PBEsol run on PbCl2 (lead(II) chloride), atomically thin sheet, uniaxial Δa/a_0 = +0.5%, with a the shortest lattice vector (remark: doubtful) finished: in-plane strain perpendicular to the loading direction = 0.041 %